Calculated properties

Task: estimate the PBEsol result for HfTi3O8 (Pmmm) (+1.6% uniaxial strain along [010]).
Answer: average volume per atom 11.1 Å3/atom